Simulation summary

Formula, Space group, System, Functional, IP [eV]
ScPS4, -, "Pb substituting for Sc in a sheet, 1 in 6", optPBE-vdW, 6.47
ZrCoGe, Pnma, "(010) surface, 3.9 Å film", HSE06, 4.41